* B2PSb (P-4m2), at 2 GPa: GW (G0W0 from PBEsol) computed band-gap energy 1.09 eV
* AlTi2N MAX phase, -1.2% biaxial strain in the (0001) plane: r2SCAN meta-GGA computed band-gap energy 0.00 eV; vs expt.: unstrained AlTi2N (MAX phase, P63/mmc): band gap = 0 eV (a metal, no gap)
* cubic perovskite CaCsF3, at 2 GPa: HSE06 hybrid DFT computed band-gap energy 9.51 eV
* TaGeC2 (R3m): DFT (PBEsol) computed band-gap energy 0.00 eV